bare Cu(111), ordered monolayer of the thiol C6HF5S (R-SH → RS* + ½ H2, R = pentafluorophenyl), 2.6 molecules per nm², 1 per cell by r2SCAN+rVV10 on rev-vdW-DF2 geometries (remark: not checked against measurements) -> WF of the uncoated surface 4.97 eV
bare Mo(110), ordered monolayer of the carboxylic acid C12H24O3 (R-COOH → RCOO* + ½ H2, R = 11-hydroxyundecyl), 4.09 molecules per nm², 2 per cell by rev-vdW-DF2 (remark: not checked against measurements) -> WF of the uncoated surface 4.84 eV
clean tungsten (110) surface, ordered monolayer of the thiol C6H6S (R-SH → RS* + ½ H2, R = phenyl), 4.04 molecules per nm², 2 per cell by optB88-vdW on rev-vdW-DF2 geometries (remark: not checked against measurements; noisy by about 0.05 eV) -> WF of the uncoated surface 5.07 eV